Computed values

Cs2MnCl6 (Fm-3m) by r²SCAN+U+rVV10 → bulk modulus 16 GPa
AlNaO2 (No. 152) by DFT-r2SCAN → bulk modulus 81 GPa
NaB3O5 (No. 20), no spin by r²SCAN+rVV10 → bulk modulus 86 GPa
Rh3Hf2Si2 (No. 55) by DFT-PBE → bulk modulus 198 GPa
InAu2LaSi (No. 107) by DFT-r2SCAN → bulk modulus 97 GPa
wurtzite-stannite MgCu2SiS4 by DFT-r2SCAN → bulk modulus 80 GPa
Ag3PS4 (No. 31) by r²SCAN+rVV10 → bulk modulus 55 GPa
Pt2Zn2Ba2F3 (No. 129) by DFT-r2SCAN → bulk modulus 69 GPa
Ba2GeAs2 (No. 14) by r²SCAN+rVV10 → bulk modulus 39 GPa
ScBiSe3 (No. 10) by r²SCAN+rVV10 → bulk modulus 35 GPa
Nb3RhS6 (No. 182) by DFT-r2SCAN → bulk modulus 104 GPa
CsMoO2F3 (Imma) by DFT-r2SCAN → bulk modulus 23 GPa
Pd12Te5 (No. 87) by DFT-r2SCAN → bulk modulus 122 GPa
tetragonal SnBaF4 by r²SCAN+rVV10 → bulk modulus 36 GPa
V5CN4 (No. 38) by DFT-PBE → bulk modulus 322 GPa
AlBaO2I (No. 20) by r²SCAN+rVV10 → bulk modulus 36 GPa